amorphous SiO2 with 4.1 OH per nm², reaction [C2F3O2]* + HfCl4 → Cl* + [C2F3O2]HfCl3 at a full inhibitor layer of CF3COOH (bound by CF3COOH + OH* → C2O2F3* + H2O; 3.4 per nm²), less one molecule per cell,, 1.45 nm² cell / HSE06-D3(BJ)//r²SCAN+rVV10 (remark: not checked against measurements; one patch of a glass that a learned potential made; the slab has a lower form) / transition-state energy referenced to the reactants at infinite separation 0.45 eV / activation barrier relative to the adsorbed state 1.36 eV / energy of the adsorbed products relative to the separated reactants -0.30 eV / reaction energy to the fully separated products, referenced to the separated reactants 0.16 eV
clean tungsten (110) surface, reaction Mo(CO)6 → Mo(CO)6* (between the inhibitors) at a full inhibitor layer of isopropanol (bound by iPrOH → C3H7O* + ½ H2; 4.0 per nm²), less one molecule per cell,, 1.48 nm² periodic slab model / r²SCAN+rVV10 (remark: not checked against measurements; the inhibitors move aside, over an unknown barrier; the top may be a constrained point on the way into the layer) / transition-state energy referenced to the reactants at infinite separation 0.29 eV / activation barrier relative to the adsorbed state 0.73 eV
amorphous HfO2 with 6.7 OH per nm², reaction [C2H5S]* + HfCl4 → Cl* + [C2H5S]HfCl3 at a full inhibitor layer of ethanethiol (bound by EtSH + OH* → C2H5S* + H2O; 3.3 per nm²), 1.19 nm² cell / optB88-vdW//r²SCAN+rVV10 (remark: not checked against measurements; from a constrained structure, not a true saddle; one patch of a glass that a learned potential made; the constraint may raise the top; the products lie above the transition state) / transition-state energy referenced to the reactants at infinite separation -0.53 eV
clean ruthenium (0001) surface, reaction [C6H17N2Si]* + Hf(OtBu)4 → OtBu* + [C6H17N2Si]Hf(OtBu)3* (Hf(OtBu)4 = tetrakis(tert-butoxo)hafnium) at a full inhibitor layer of bis(dimethylamino)dimethylsilane (bound by SiMe2(NMe2)2 → SiC6H17N2* + ½ H2; 1.9 per nm²), less one molecule per cell,, 1.57 nm² periodic slab model / r²SCAN+rVV10 (remark: not checked against measurements; from a constrained structure, not a true saddle) / transition-state energy referenced to the reactants at infinite separation 1.66 eV / activation barrier relative to the adsorbed state 3.09 eV
amorphous Si3N4 with 4.3 NH2 and 4.3 NH per nm², reaction N-H* + Hf(NMe2)4 → N-Hf(NMe2)3* + HNMe2 (Hf(NMe2)4 = tetrakis(dimethylamido)hafnium) at a full inhibitor layer of CF3COOH (bound by CF3COOH + NH2* → C2O2F3* + NH3; 3.4 per nm²), 1.16 nm² cell / rev-vdW-DF2//r²SCAN+rVV10 (remark: not checked against measurements; its edge-sharing tetrahedra may be unusually reactive; one patch of a glass that a learned potential made; the slab has a lower form) / transition-state energy referenced to the reactants at infinite separation 0.92 eV / activation barrier relative to the adsorbed state 1.54 eV / shift of the transition-state energy by the inhibitor, inhibited less uninhibited surface, each at its best site 1.55 eV / energy of the adsorbed products relative to the separated reactants 0.92 eV / reaction energy to the fully separated products, referenced to the separated reactants -0.11 eV
OH-terminated amorphous Al₂O₃ (7.2 OH nm⁻²), reaction O-H* + Ru(EtCp)2 → O-Ru(EtCp)* + EtCpH (Ru(EtCp)2 = bis(ethylcyclopentadienyl)ruthenium) at a full inhibitor layer of ethanol (bound by EtOH + OH* → C2H5O* + H2O; 5.4 per nm²), 1.11 nm² periodic slab model / rev-vdW-DF2//r²SCAN+rVV10 (remark: not checked against measurements; a higher saddle may lie on the way; from a constrained structure, not a true saddle; one patch of a glass that a learned potential made; the slab has a lower form) / transition-state energy referenced to the reactants at infinite separation 3.87 eV / activation barrier relative to the adsorbed state 4.53 eV / shift of the transition-state energy by the inhibitor, inhibited less uninhibited surface, each at its best site 2.93 eV